Zr$_{4}$RuRh$_{3}$ in P4/mmm / r2SCAN meta-GGA / wavelength of the dip in reflectivity: 490 nm / dip reflectance: 38 %
K$_{2}$Zn(SeO$_{4}$)$_{2}$·6H$_{2}$O in P2$_{1}$/c / r2SCAN meta-GGA / bulk elastic modulus: 27 GPa
Ta$_{5}$Ni$_{4}$P$_{4}$ in I4/m / r2SCAN meta-GGA / average atomic basin volume of tantalum from Bader analysis: 13.7 Å^3 / average atomic basin volume of nickel from Bader analysis: 10.8 Å^3 / average atomic basin volume of phosphorus from Bader analysis: 14.9 Å^3
CuCd2Cl6 in C2/m / r2SCAN+rVV10 / m(Cu): 0.61 μB
C$_{18}$H$_{12}$O$_{4}$S$_{4}$ in P$\bar{1}$ / r2SCAN+rVV10 / S 3p orbital occupancy per atom: 3.7 / occupied S 3p band center relative to the valence band maximum: -3.80 eV
BaIr$_{2}$In$_{8}$ in C2/m / r2SCAN meta-GGA / width of the photon-energy range with hyperbolic dispersion: 0.00 eV / mean imaginary part of the interband dielectric function from 800 to 2500 nm: 34
Ba$_{2}$Zn$_{2}$In in Cmmm / r2SCAN meta-GGA / Ba 5p orbital occupancy per atom: 6.0 / barycentre of the filled part of the Ba 5p band referenced to the Fermi energy: -14.03 eV / Zn 3d orbital occupancy per atom: 10 / barycentre of the filled part of the Zn 3d band referenced to the Fermi energy: -7.47 eV / In 5s orbital occupancy per atom: 1.7 / barycentre of the filled part of the In 5s band referenced to the Fermi energy: -4.98 eV
Ba2CaZn3 in Cmmm / r2SCAN meta-GGA / unscreened Drude plasma frequency ħω_p: 3.17 eV / unscreened plasma energy (minimum over polarisation directions): 2.81 eV / lowest plasmon excitation energy: 8.77 eV / plasmonic figure of merit −ε′/ε″ at 633 nm: 0.52 / absorptance averaged over the solar spectrum in the opaque limit: 34 % / daylight transmission at 10 nm thickness: 39 %
Rb3LiCd2F9 in P-3m1 / HSE06 hybrid DFT / calculated E$_{g}$: 0.00 eV
Al$_{2}$CrS$_{4}$ in Imma / r2SCAN meta-GGA / ρλ along the worst axis: 395 ×10⁻¹⁶ Ω m²
PuHI in P4/nmm / HSE06 hybrid DFT / calculated E$_{g}$: 0.51 eV
PdRh$_{5}$Te$_{8}$ in F$\bar{4}$3m / r2SCAN meta-GGA / Fermi-level density of states: 0.51 per eV per atom
Ba$_{3}$CrTi$_{2}$O$_{9}$ in C2/m / r2SCAN+U / magnetization M: 0.00 μB/atom
Sc$_{3}$MoRu$_{4}$ in R$\bar{3}$m / r2SCAN meta-GGA / lightness (L*): 81 / CIELAB red-green coordinate a*: 0.00 / b*: 2 / chroma C*: 2
Ba$_{5}$Ca$_{7}$ in Pmm2 / r2SCAN meta-GGA / average QTAIM charge of Ba: 0.39 e / average QTAIM charge of Ca: -0.23 e
BaMnBr$_{6}$ in C2/c / HSE06 hybrid DFT / maximum absolute site-projected moment within Mn spheres: 3.57 μB / maximum absolute site-projected moment within Br spheres: 0.10 μB
Ir2Zn3Al8 in Cmmm / r2SCAN meta-GGA / imaginary part of the interband dielectric function at 0.5 eV: 87 / imaginary part of the interband dielectric function at 0.75 eV: 54 / imaginary part of the interband dielectric function at 1 eV: 32 / imaginary part of the interband dielectric function at 1.25 eV: 17 / imaginary part of the interband dielectric function at 1.5 eV: 13 / imaginary part of the interband dielectric function at 2 eV: 13
Sr$_{2}$NiIr$_{3}$Ga$_{4}$ in P$\bar{4}$m2 / r2SCAN meta-GGA / width of the photon-energy range with hyperbolic dispersion: 0.00 eV / mean imaginary part of the interband dielectric function from 800 to 2500 nm: 42
Ba4Hg3Tl in I4/mmm / r2SCAN meta-GGA / volume-normalised absorption cross-section of a small spherical particle in water over 400–700 nm: 42 μm²/μm³ / volume-normalised absorption cross-section of a small spherical particle in water over 700–1350 nm: 6.3 μm²/μm³
AgMnIrCl6 in P-31c / r2SCAN+U / in-plane (ab) hole effective mass: 5.7 m_0 / hole effective mass along the c axis: 2.8 m_0
Ni15InAl4 in P4/mmm / r2SCAN meta-GGA / Ni 3d PDOS at E$_{F}$ (states/eV/Ni atom): 0.59 / In 5s PDOS at E$_{F}$ (states/eV/In atom): 0.11 / In 5p PDOS at E$_{F}$ (states/eV/In atom): 0.13 / Al 3p PDOS at E$_{F}$ (states/eV/Al atom): 0.13
Ba2Mg2MnF10 in C2/m / HSE06 hybrid DFT / calculated E$_{g}$: 5.77 eV
SmIr$_{2}$B$_{2}$ in Fddd / r2SCAN meta-GGA / unscreened Drude plasma frequency ħω_p: 4.06 eV / unscreened plasma energy (minimum over polarisation directions): 3.39 eV / lowest plasmon excitation energy: 12.71 eV / absorptance averaged over the solar spectrum in the opaque limit: 52 % / daylight transmission at 10 nm thickness: 35 % / width of the photon-energy range with hyperbolic dispersion: 0.00 eV
CaCoSi$_{2}$ in Cmcm / r2SCAN meta-GGA / wavelength of the dip in reflectivity: 480 nm / dip reflectance: 37 %
Nb$_{4}$Pt$_{5}$Sn$_{5}$ in I$\bar{4}$ / r2SCAN with spin–orbit coupling / r2SCAN band gap with spin-orbit coupling: 0.94 eV
La$_{3}$ZnGaSe$_{7}$ in P6$_{3}$ / r2SCAN+rVV10 / electron DOS effective mass: 1.0 m_0 / N$_{c}$ at 300 K: 2.6e+19 per cm³ / ΔE to next CB: 0.33 eV / hole effective mass m$_{h}$*: 0.74 m_0 / valence band DOS mass: 0.95 m_0 / VB effective density of states at 300 K: 2.3e+19 per cm³
SmScGe in I4/mmm / r2SCAN meta-GGA / bulk elastic modulus: 74 GPa
Ca$_{4}$AgAu$_{5}$ in P4/mmm / r2SCAN meta-GGA / ΔE$_{f}$: -0.69 eV atom⁻¹
LiCa2LaTe4 in P2/m / r2SCAN+rVV10 / calculated E$_{g}$: 1.19 eV
Y$_{3}$CuGa$_{3}$Sn$_{2}$ in P$\bar{6}$2m / r2SCAN meta-GGA / closest Cu–Ga contact distance: 2.67 Å / closest Y–Cu contact distance: 2.78 Å / closest Ga–Sn contact distance: 2.93 Å
ordered Zn$_{2}$Ga$_{0.5}$Al$_{0.5}$ in Pmmm / r2SCAN meta-GGA / lightness (L*): 91 / CIELAB red-green coordinate a*: 3 / b*: -4 / chroma C*: 5
Fe$_{2}$Ni$_{6}$Cu in C2/m / r2SCAN meta-GGA / V$_{zz}$(Fe): -0.77 ×10²¹ V/m² / EFG asymmetry parameter η at the Fe site: 0.50 / V$_{zz}$(Cu): -1.15 ×10²¹ V/m² / EFG asymmetry parameter η at the Cu site: 0.48 / absolute value of eQV_zz/h at the copper nucleus: 6.13 MHz / highest ν$_{NQR}$(Cu): 3.18 MHz